First-principles data

crystal & symmetry & functional & N(E) within ~0.2 eV of EF [states/eV per atom] & mean Fermi speed [10⁵ m/s] \\
\hline
NiAl2 & Immm & DFT (LDA) & 0.252 & 7.800 \\